Mo(110) with half a monolayer of O adsorbed at three-fold hollows in a (2×1) pattern, F atom (bonded to Hf, and to Mo of the surface; one of 2 alike) of intact adsorbed HfF4, coverage 0.89 per nm²
functional: r²SCAN ΔSCF on r²SCAN+rVV10 geometries
remark: its lab check passed, but had no case like this
EB(F 1s) (EF = 0, calibrated to one experimental line): 684.60 eV

otherwise H-terminated Si(001)-(2×1), reaction Ge2H6(g) → GeH3* + GeH3* (dissociative adsorption; GeH3 goes to the Si atom and GeH3 to the C atom) at the two atoms of one dimer (bare Si and bare C), 2.36 nm² cell
functional: ωB97M-V//r²SCAN+rVV10 with a CCSD(T) cluster correction
remark: r2SCAN+rVV10 missed its lab check on barriers
transition-state energy relative to the adsorbed state: 0.66 eV
apparent barrier referenced to separated reactants: 0.32 eV
effective energy barrier (largest climb from any state to any later state on the path): 0.66 eV

baddeleyite (zirconium oxide), point defect Ir_Zr
functional: HSE06
d_min(Ir–O), q = 0: 1.95 Å
off-center distance of the Ir dopant, charge state 0: 0.24 Å
d_min(Ir–O), q = -1: 2.00 Å
off-center distance of the Ir dopant, charge state -1: 0.31 Å
d_min(Ir–O), q = -3: 1.99 Å
off-center distance of the Ir dopant, charge state -3: 0.95 Å

the aqueous cleavage of the Si-Si bond of SiH2(OH)-SiH3 (a cluster model of silicon) by HF, 3 further explicit waters, etchant at 1 mol/L, associative path
functional: DLPNO-CCSD(T)/CBS//B3LYP-D4 plus ωB97M-V/SMD solvation
remark: this method missed its lab check
activation free energy at 25 °C (largest rise from the reactants or any earlier minimum): 94.9 kJ/mol
log₁₀(k_TST/s⁻¹) per bond (25 °C, [etchant] = 1 M): -3.8

H atom elimination from HNiPr2 upon gas-phase electron capture to leave the (CH3)2CHNHC(CH3)2⁻ anion, parent molecule: diisopropylamine
functional: ωB97M-V//ωB97X-D3(BJ)
remark: not checked against measurements
0 K thermochemical limit for the reaction: 3.94 eV

Si(001)-(2×1) with SB steps having rebonded edges and H passivation away from the reaction site, reaction SiHCl(g) → SiHCl* (addition to dangling bonds; the Si atom bridges the two sites) at the two atoms of the upper terrace's last dimer (bare Si and bare Si), 4.73 nm² cell
functional: rev-vdW-DF2//r²SCAN+rVV10
remark: not checked against measurements
energy of reaction, from isolated reactants to product: -2.96 eV

bare Ru(0001), reaction TiI4 → TiI3* + I*, 1.01 nm² cell, gas at 10 Pa
functional: transition-state theory on rev-vdW-DF2//r²SCAN+rVV10
remark: this method missed its lab check on sticking probabilities; a lower path may exist; other bonds change too
log10 of the back-reaction rate constant in s⁻¹ at 250 °C: 9.6

Pca2₁ ZrO2 with Sc on 6.25% and Ta on 6.25% of the cation sites, stress-free, one quasi-random Zr28Sc2Ta2O64 cell
functional: GGA-PBEsol
remark: not checked against measurements
⟨ε∞⟩: 5.55